Calculated properties

Ca-Ag-In compound Ca2Ag2In in No. 71
functional: DFT-r2SCAN
ε″ (interband, 3 eV): 3.5
ε″ (interband, 5 eV): 4.2

Ag2Cu3F10 in C2/m
functional: DFT-r2SCAN
slope of ln(magnetic moment) vs. ln(volume): -0.06
B: 66.0 GPa

Ra(OH)Cl in No. 62
functional: DFT-r2SCAN
Cl quadrupolar coupling magnitude: 2.15 MHz
highest ν_NQR(Cl): 1.10 MHz

CsTc(O2)2NCl in No. 19
functional: r2SCAN + spin-orbit coupling
r2SCAN Eg w/ SOC: 2.82 eV

Y2Co2B2C in No. 12
functional: DFT-r2SCAN
average Y Bader charge: 1.72 e
average Co Bader charge: -0.15 e
average B Bader charge: -0.85 e
average C Bader charge: -1.42 e

BaAcPuO6 in P-31c
functional: r2SCAN shifted to the HSE06 gap
ordinary index no at 589 nm (E ⊥ c): 2.21
index of refraction for c-polarized light (589 nm): 2.04

Y5Mg4Al4 in I4/m
functional: DFT-r2SCAN
theoretical electronic band gap: 0.00 eV

LiSrLaTeO6 in No. 216
functional: DFT-r2SCAN
ΔEf: -2.52 eV/atom

Sr-Ir-Zn compound Sr2IrZn7 in No. 115
functional: DFT-r2SCAN
ε′(633 nm): -12
ε″(633 nm): 13

Pt-Fe-Al compound Pt2FeAl in No. 139
functional: DFT-r2SCAN
Js: 0.71 T
spin polarization ratio at the Fermi level: -37 %

Ga2SnI8 (gallium tin iodide) in No. 12
functional: r2SCAN+rVV10
cell volume per atom: 43.5 Å^3/atom

Ta-Nb-Au compound Ta4Nb3Au in No. 47
functional: DFT-r2SCAN
bandwidth of hyperbolic dispersion: 0.00 eV
mean imaginary part of the interband dielectric function from 800 to 2500 nm: 61

K4Fe2O5 (potassium iron oxide) in No. 14
functional: r2SCAN+U
K 3p orbital occupancy per atom: 5.9
barycentre of the filled part of the K 3p band referenced to the valence band edge Ev: -12.65 eV
Fe 3d orbital occupancy per atom: 5.8
barycentre of the filled part of the Fe 3d band referenced to the valence band edge Ev: -4.69 eV
O 2p orbital occupancy per atom: 5.2
barycentre of the filled part of the O 2p band referenced to the valence band edge Ev: -1.76 eV

In5Sb (indium antimonide) in No. 65
functional: DFT-r2SCAN
D(EF): 0.51 per eV per atom

Pd-Cu-Au compound Pd4CuAu in No. 123
functional: DFT-r2SCAN
average Pd Bader charge: -0.05 e
average Cu Bader charge: 0.27 e
average Au Bader charge: -0.07 e

Fe-Ni compound Fe3Ni2 in No. 53
functional: DFT-r2SCAN
orbital-resolved DOS at EF for Fe 3d (eV⁻¹ per Fe atom): 0.51
orbital-resolved DOS at EF for Ni 3d (eV⁻¹ per Ni atom): 0.53

AgCuCdSiS4 in No. 82
functional: DFT-r2SCAN
first-order pressure coefficient of the electronic gap: 51.2 meV/GPa
theoretical bandgap volume deformation potential αV: -3.72 eV
theoretical hydrostatic deformation potential of the lowest direct gap (dE/d ln V): -3.72 eV
B: 72.6 GPa

ZrNiH in Cmcm
functional: DFT-r2SCAN
remark: metallic, and in good metals electrons carry most of the heat
ratio of bulk modulus to shear modulus: 3.78
longitudinal speed of sound: 5.27 km/s
shear wave velocity: 2.33 km/s
mean sound velocity vm: 2.63 km/s
Debye temperature: 347 K
minimum lattice contribution to the thermal conductivity: 1.1 W m-1 K-1

MgCoSn2V3(PO4)6 in No. 1
functional: r2SCAN+U
magnitude of ms(Co) with SOC: 2.60 μ_B
total spin magnetization with SOC: 8.00 μB per formula unit

La-Mg-Al compound LaMg14Al in No. 187
functional: DFT-r2SCAN
optical reflectivity R at 450 nm: 84 %
optical reflectivity R at 550 nm: 82 %
optical reflectivity R at 633 nm: 81 %
optical reflectivity R at 650 nm: 81 %

Fe4O(PO4)2 in No. 14
functional: r2SCAN+U
DOS effective mass md* of the conduction band: 0.55 m₀
effective density of states in the conduction band at 300 K: 1e+19 cm^-3
separation between the lowest conduction band and the next one of the same spin: 0.25 eV
spin splitting between the conduction band edges: 0.05 eV
m*_DOS,h: 11 m₀
valence band effective density of states Nv at 300 K: 9.2e+20 cm^-3

Cu-Au-Zn compound Cu2Au5Zn2 in No. 12
functional: DFT-r2SCAN
Cu 3d orbital occupancy per atom: 9.8
copper 3d band centre (filled states only, Fermi level at zero): -2.62 eV
Au 5d orbital occupancy per atom: 9.8
gold 5d band centre (filled states only, Fermi level at zero): -4.69 eV
Zn 3d orbital occupancy per atom: 10
zinc 3d band centre (filled states only, Fermi level at zero): -7.75 eV

Ba2SrGa2O6 (barium strontium gallium oxide) in No. 139
functional: DFT-r2SCAN
theoretical direct band gap: 2.24 eV

GdInO3 in Pnma
functional: DFT-r2SCAN
effective electron mass in the a direction: 0.39 m₀
electron effective mass along c: 0.41 m₀
electron m* (∥ b): 0.42 m₀